Calculated properties

Crystal	Space group	Functional	Remark	Result
Ge5C2F2	P-1, #2	r2SCAN+rVV10	-	cell volume per atom 19 A^3/atom
MgGe2As2	I4_1/amd, #141	r2SCAN meta-GGA	-	total magnetic moment per atom 0.0 μ_B/atom
FeNi2Ge2(20-1) surface	Cm, #8	r2SCAN meta-GGA	-	surface energy per unit area 1.4 J/m^2
BaZrSnO5	R3m, #160	r2SCAN meta-GGA	-	total magnetic moment per atom 0.0 μ_B/atom
B6C12N7	R-3c, #167	r2SCAN+rVV10	-	crystallographic density D_x 2.31 g cm⁻³; energy relative to competing phases 42 meV atom⁻¹; cohesive energy 7.18 eV atom⁻¹
MnAl3Ge	Cmcm, #63	r2SCAN meta-GGA	-	cell volume per atom 16 A^3/atom
CoFe2In3AlO10	R3m, #160	r2SCAN+U	-	energy gain of the FM state over the most stable alternative spin configuration -152 meV per magnetic atom
CaHg2F6	P-31m, #162	HSE06 hybrid DFT	-	computed band gap 3.9 eV
GaAlO3	Pna2_1, #33	r2SCANh	-	enthalpy of formation -2.7 eV atom⁻¹
Ag5AlS4	Pc, #7	r2SCAN+rVV10	-	enthalpy of formation -0.4 eV atom⁻¹
CaAl2Se4	R-3m, #166	HSE06 hybrid DFT	-	computed band gap 1.6 eV
MgHf3Mo	P3, #143	r2SCAN meta-GGA	-	total magnetic moment per atom 0.0 μ_B/atom
Cu2MoO5	C2/c, #15	r2SCAN meta-GGA	-	maximum local magnetic moment 0.60 μB; spontaneous magnetization 0.00 T; energy gain of the FM state over the most stable alternative spin configuration -34 meV per magnetic atom
Cs2SrHgBi2(010) surface	Pmc2_1, #26	r2SCAN meta-GGA	-	ionisation energy 2.1 eV
Fe2NbSb	P3m1	r2SCAN+rVV10	the magnetic order is undecided	total magnetic moment per atom 0.7 μ_B/atom
CrRu4Ga2Al	I4/mmm, #139	r2SCAN meta-GGA	-	bulk elastic modulus 213 GPa